TlBaLaSc2Se2S4 (P-1) by HSE06 => calculated band gap 2.20 eV
Ti4Ta5O (Immm) by r2SCAN => enthalpy of formation -0.54 eV atom⁻¹